According to DFT (r2SCAN), a Ga atom (bonded to 5 O; 3.93 Å from the defect) at an O vacancy holding one H (charge +1; as H on metal; the missing O was bonded to 2 In and 2 Zn; nearest metals In at 2.0 Å, Zn at 2.2 Å, Zn at 2.2 Å, In at 2.6 Å and Zn at 3.2 Å) in amorphous InGaZnO4 (remark: not checked against measurements; a learned potential made the glass; without the cell's charged background, about 0.2 eV higher per unit of positive charge; with the core hole its sign may differ) has an initial-state Ga 1s binding-energy shift (relative to its element's mean in the defect-free film) of 0.04 eV and an initial-state Ga 1s binding-energy shift (relative to the same atom without the defect) of 0.13 eV.
At the PBEsol on rescaled r2SCAN geometries level, a self-supporting film (orientation (110), thickness 3.11 nm) of Al2Cu in #140 (atomic layers: 29, termination: Al on both faces, as-cut spacing to next Al layer: 1.35 Å) (remark: not checked against measurements) shows an excess energy over the bulk crystal (0 K, surplus atoms referred to Al metal) of 0.069 eV/atom and an excess energy per nominal surface area (0 K, surplus atoms referred to Al metal) of 1.18 J/m².
According to RPBE//rev-vdW-DF2, the reaction Ru(CO)* → Ru* + CO* on Ru(0001) has an activation barrier from the adsorbed reactant of 0.31 eV.
At the detailed balance with unit sticking on optB88-vdW//rev-vdW-DF2 level, the CH3CHCH2/Ir(211) adsorption system (remark: the same calculation in rev-vdW-DF2 missed its lab check on binding energies) shows a log10 of the desorption rate constant in s⁻¹ (200 °C) of -3.0, a log10 of the desorption rate constant in s⁻¹ (300 °C) of 0.5 and a log10 of the desorption rate constant in s⁻¹ (400 °C) of 2.9.
At the ωB97M-V//ωB97X-D3(BJ) level, the gas-phase dissociation Ge(O)Me → GeO + CH3 (remark: not checked against measurements) shows a bond dissociation energy at 0 K of 0.52 eV.
At the LAK on r2SCAN geometries level, heavily doped Ge (Fd-3m) with As substituting for 1.85% of the host atoms (8.1×10²⁰ cm⁻³) (regularly spaced neutral dopants, constrained to the pristine r2SCAN cell, no SO coupling, CBM assigned to the L point) (remark: not checked against measurements) shows an energy of the conduction valley at Γ relative to the band edge (undoped host) of 0.032 eV, an energy of the conduction valley at 0.81 of the way from Γ to X relative to the band edge (undoped host) of 0.300 eV and a change on doping in the energy of the conduction valley at 0.81 of the way from Γ to X relative to the band edge of 0.084 eV.
According to optB88-vdW//rev-vdW-DF2, surface decomposition of SiHF* to SiH* + F* on the Si termination of CoSi2(111) (remark: the same calculation in rev-vdW-DF2 missed its lab check) has an activation barrier from the adsorbed reactant of 0.97 eV.
At the detailed balance with unit sticking on optB88-vdW//rev-vdW-DF2 level, NO adsorbed on Si-terminated Mo5Si3(110) (remark: the same calculation in rev-vdW-DF2 missed its lab check on binding energies) shows a log10 of the desorption rate constant in s⁻¹ (200 °C) of -12.3, a log10 of the desorption rate constant in s⁻¹ (300 °C) of -7.2 and a log10 of the desorption rate constant in s⁻¹ (400 °C) of -3.6.
According to rev-vdW-DF2, the CH3C(CH)CH2/W(110) adsorption system has a net Bader charge on the adsorbate of -1.11 e, a work function change on adsorption (one adsorbate per 1.14 nm²) of -0.56 eV and a highest harmonic wavenumber of the adsorbate of 3015 cm-1.
According to scalar-relativistic LDA, a neutral P atom interacting with a neutral As atom in vacuum (lowest-lying state found, central collision (b = 0), energy in the centre-of-mass frame) (remark: not checked against measurements) has a distance of closest approach (at 1 eV) of 1.535 Å, a distance of closest approach (at 3 eV) of 1.491 Å, a distance of closest approach (at 10 eV) of 1.382 Å, a distance of closest approach (at 30 eV) of 1.207 Å, a distance of closest approach (at 100 eV) of 0.943 Å and a distance of closest approach (at 300 eV) of 0.709 Å.
According to r2SCAN+rVV10, the band of the bend of OH bonded to Si (mixed with the Si-O stretch of OH bonded to Si; motion of the slab's own bonds; the lower in wavenumber of 2 such; one mode per cell) at the reacting site before the step O-H* + SiPh(OMe)3 → O-SiPh(OMe)2* + MeOH on amorphous SiO2 surface carrying 4.1 × 10¹⁴ OH/cm² (1.5 nm² surface cell) (remark: such values missed their lab check in r2SCAN+rVV10; one small patch, and a learned potential made the glass; less sure, as it couples to atoms that were held) has a harmonic wavenumber of 830 cm-1.
At the DFT (r2SCAN) level, an oxygen divacancy (v_O–v_O) in monoclinic Ga2O3 (O sites: CN = 3 to Ga, d_avg = 1.91 Å, and CN = 3 to Ga, d_avg = 1.87 Å, M = 0 μB (q = +2), 1 μB (q = +1)) (remark: one charge is never the lowest (negative U); from an extrapolated curve; such values missed their lab check) shows a relaxation energy (charge +1, from the geometry of charge +2) of 1.15 eV and a Huang Rhys factor (charge +1, from the geometry of charge +2) of 51.
At the r2SCAN-D4/SMD//B3LYP-D4 level, the aqueous cleavage of the Hf-O bond of Hf(OH)3-OAl(OH)2(H2O) (a cluster model of doped or mixed HfO2) by H3PO4 (3 extra explicit H2O, [etchant] = 1 M, incoming ligand coordinates to the metal first) (remark: this method missed its lab check; no saddle was found, so a constrained structure stands in for it; in ωB97M-V/SMD it lies below a neighboring minimum, so is no barrier from that side; includes the metal's uptake of water; the metal may hold too few waters; forms with a further bridge, which can be much lower, were left out) shows a Gibbs energy of the first transition state relative to the separated reactants (Hf-O forms, 25 °C) of -48.5 kJ/mol.
At the DFT (r2SCAN) level, an Au atom occupying an In lattice site in InP (spin-polarized, total moment 3 μB at charge state +1 and 2 μB at charge state 0) (remark: the spin is unsure; a lower electronic state was found; one charge would lose its carrier to a band; from an extrapolated curve; such barriers missed their lab check, and real ones can be far lower) shows a classical capture barrier from the configuration-coordinate curves (electron capture at charge +1) of 1.71 eV.
According to rev-vdW-DF2//r2SCAN+rVV10, the etch step (*Si)2(*SiH)GeF + HF(g) + H2O(g) → (*Si)(*SiH)GeF2 + *SiH + H2O(g) (HF breaking the Ge-Si back bond, with H2O as the proton's relay) on Si0.5Ge0.5(100)-(2×1) with one H per dimer atom (Ge site, starting bonds (Å): F 1.76, Si 2.40, Si 2.41, Si 2.45, cell 1.22 nm²) (remark: r2SCAN+rVV10 missed its lab check on barriers; one random arrangement of the alloy; other bonds change too) has an activation barrier (from the adsorbed state) of 1.63 eV, a transition-state energy (relative to the separated reactants) of 0.67 eV and a reverse barrier (from the adsorbed products) of 1.05 eV.
According to rev-vdW-DF2, the reaction Ti(C6H6)* → Ti* + C6H6* on Si-terminated C49-TiSi2(021) (axes a < c < b) (remark: this method puts whole depositions too far uphill) has a reaction energy (each species adsorbed separately) of 1.69 eV.
At the DFT (r2SCAN) level, an O atom (neighbours In at 2.12 Å (which has 6 O), In at 2.13 Å (6 O), In at 2.15 Å (6 O), In at 2.57 Å (5 O)) in a-InZnO (In:Zn = 1:1) (defect-free quenched configuration #2) (remark: not checked against measurements; a learned potential made the glass) shows an initial-state O 1s binding-energy shift (relative to its element's mean in the defect-free film) of -0.44 eV.
According to r2SCAN + transition-state theory, interstitial H in amorphous In-Ga-Zn oxide (In:Ga:Zn = 3:1:2) (168-atom sample no. 2) (remark: a learned potential made the glass; not checked against measurements) has a ratio of the proton's diffusivity to the deuteron's (at 100 °C) of 1.3, a ratio of the proton's diffusivity to the deuteron's (at 200 °C) of 1.2, a ratio of the proton's diffusivity to the deuteron's (at 300 °C) of 1.2 and a ratio of the proton's diffusivity to the deuteron's (at 400 °C) of 1.3.
According to RPBE on rescaled r2SCAN geometries, a suspended 0.48 nm diameter [2-1-10]-oriented nanowire of MoP in #187 (4 atoms per unit cell, composition Mo2P2, T = 300 K, transport along the wire axis) (remark: not checked against measurements) has a ballistic conductance of 2.08 G₀, a ballistic conductance per cross-sectional area of 0.894 ×10¹⁵ S/m², a ratio to the bulk's ballistic conductance per area of 1.48 and a ratio to the bulk's conductivity (at the same constant relaxation time) of 0.650.
At the HSE06-D3(BJ)//r2SCAN+rVV10 with a CCSD(T) cluster correction level, the reaction GeH3* + H* → GeH2* + H2(g) (elimination from an adsorbed fragment; the group's H leaves with the other site's H) at two bonded surface atoms (Si-GeH3 and Si-H) on hydrogen-passivated silicon (110) surface outside the reaction site (1.25 nm² supercell) (remark: not checked against measurements; the path's product lies well above the lowest) shows a reaction energy (to the separated products) of 2.59 eV, a reaction energy (to the adsorbed products, before desorption) of 2.54 eV and a desorption energy of the gaseous product of 0.05 eV.
At the rev-vdW-DF2 level, the elementary step CH2CH(CH2)O* + * → CH2CHCH2* + O* on Mo(321) (remark: not checked against measurements) shows a reaction energy (each species adsorbed separately) of -1.63 eV.
According to DFT (r2SCAN), an In atom (bonded to 5 O and 1 H; to 6 O without the defect; 2.08 Å from the defect) at an O vacancy holding two H (charge 0; as two H on metals; the missing O was bonded to 3 In; nearest metals In at 2.0 Å, In at 2.4 Å, In at 2.5 Å, In at 2.6 Å and In at 3.1 Å) in amorphous 5:1:6 indium-gallium-zinc oxide (remark: such values missed their lab check, which had only other elements; a learned potential made the glass; includes a lasting rearrangement of the glass) has a quadrupole coupling C_Q of ¹¹⁵In of 245 MHz and a field-gradient asymmetry η of 0.69.
At the ωB97M-V/SMD//B3LYP-D4 with no outer waters level, the aqueous [In(SO4)(H2O)5]⁺ ion (octahedral, singlet, ligand bound by 1 sulfuryl O; ligand, in any protonation state: sulfate) shows an intrinsic atomic orbital charge on In of 1.69 e, an intrinsic atomic orbital charge on the SO4 ligand of -1.50 e, a mean intrinsic atomic orbital charge per water ligand of 0.16 e and an intrinsic atomic orbital charge on the most positive H of 0.449 e.
At the ωB97X-D3(BJ) level, gaseous O2⁻ (doublet, anion of: oxygen) shows a zero-point energy of 0.078 eV and a harmonic wavenumber of 1257 cm-1.